Computed values

LAK on r2SCAN geometries predicts that a Ga atom (bonded to 5 O at 1.86 to 1.95 Å) in amorphous In-Ga-Zn oxide (In:Ga:Zn = 2:3:1) (defect-free, quenched sample 8) (remark: such values missed their lab check; a learned potential made the glass) has a ⁷¹Ga C_Q of 17.0 MHz.
HSE06 on r2SCAN geometries predicts that a Ga atom (neighbours O at 1.88, 1.93, 1.97, 2.02 and 2.24 Å; nearest metal Ga at 2.70 Å; 3.68 Å from the defect) at an O vacancy (charge +2; the missing O was bonded to 3 Ga; nearest metals Ga at 1.7 Å, Ga at 2.0 Å, Ga at 2.8 Å, Ga at 3.3 Å and Ga at 3.3 Å) in amorphous-phase Ga2O3 (remark: such values missed their lab check; a learned potential made the glass; includes a lasting rearrangement of the glass; the sign means little, as η is near 1) has a ⁷¹Ga C_Q of 33.2 MHz and an asymmetry ηQ of the quadrupole coupling tensor of 0.90.
r2SCAN with semicore states predicts that a Ga atom (bonded to 5 O at 1.88 to 2.03 Å) in amorphous In-Ga-O with In:Ga = 1:2 (defect-free, quenched sample 5) (remark: such values missed their lab check; a learned potential made the glass) has a ⁷¹Ga C_Q of -15.0 MHz.
r2SCAN predicts that a Ga atom (neighbours O at 1.85, 1.86, 1.89 and 1.93 Å; nearest metal Ga at 2.87 Å; 2.38 Å from the defect) at interstitial H (charge +1; as a hydroxyl; nearest metals Ga at 2.4 Å, Ga at 2.6 Å, In at 2.6 Å, Zn at 2.8 Å and In at 3.3 Å) in amorphous In-Ga-Zn-O (In:Ga:Zn = 1:4:1) (remark: such values missed their lab check; a learned potential made the glass; includes a lasting rearrangement of the glass; the sign means little, as η is near 1) has a ⁷¹Ga C_Q of 17.7 MHz and an asymmetry ηQ of the quadrupole coupling tensor of 0.86.
LAK on r2SCAN geometries predicts that a Ga atom (bonded to 4 O; 3.55 Å from the defect) at an O vacancy holding one H (charge -1; as H on metal; the missing O was bonded to 3 Ga; nearest metals Ga at 1.6 Å, Ga at 1.7 Å, Ga at 2.1 Å, Ga at 3.2 Å and Ga at 3.6 Å) in amorphous Ga-Zn-O with Ga:Zn = 5:1 (remark: such values missed their lab check; a learned potential made the glass; metals trap two of the electrons) has a ⁷¹Ga C_Q of 17.6 MHz.
r2SCAN predicts that a Ga atom (bonded to 4 O; 3.29 Å from the defect) at interstitial H (charge -1; as a hydroxyl; nearest metals Zn at 2.5 Å, Zn at 2.6 Å, Zn at 3.0 Å, Ga at 3.0 Å and Zn at 3.2 Å) in amorphous Ga-Zn-O with Ga:Zn = 1:1 (remark: such values missed their lab check; a learned potential made the glass; metals trap two of the electrons) has a ⁷¹Ga C_Q of 7.3 MHz and an asymmetry ηQ of the quadrupole coupling tensor of 0.88.
r2SCAN predicts that a Ga atom (bonded to 4 O; 3.30 Å from the defect) at an O vacancy holding one H (charge -1; as H on metal; the missing O was bonded to 2 Ga and 1 Zn; nearest metals Ga at 1.8 Å, Ga at 1.9 Å, Ga at 3.1 Å, Ga at 3.1 Å and Zn at 3.3 Å) in amorphous Ga-Zn-O with Ga:Zn = 2:1 (remark: such values missed their lab check; a learned potential made the glass; metals trap two of the electrons) has a ⁷¹Ga C_Q of 29.2 MHz and an asymmetry ηQ of the quadrupole coupling tensor of 0.74.
HSE06 on r2SCAN geometries predicts that a Ga atom (bonded to 5 O; 3.92 Å from the defect) at an O vacancy (charge +2; the missing O was bonded to 1 In and 2 Ga; nearest metals Ga at 2.1 Å, Ga at 2.4 Å, In at 2.5 Å, Ga at 3.6 Å and Ga at 3.6 Å) in amorphous In-Ga-O with In:Ga = 1:5 (remark: such values missed their lab check; a learned potential made the glass; includes a lasting rearrangement of the glass; the sign means little, as η is near 1) has a ⁷¹Ga C_Q of 13.5 MHz.
HSE06 on r2SCAN geometries gives a Ga atom (bonded to 4 O and 1 H; to 5 O without the defect; 1.77 Å from the defect) at an O vacancy holding two H (charge +2; as one H on metal and a hydroxyl; the missing O was bonded to 1 In and 2 Ga; nearest metals Ga at 1.8 Å, Ga at 2.0 Å, In at 2.6 Å, In at 3.3 Å and In at 3.3 Å) in amorphous In-Ga-O with In:Ga = 2:1 (remark: such values missed their lab check; a learned potential made the glass; includes a lasting rearrangement of the glass) a ⁷¹Ga C_Q of 12.8 MHz.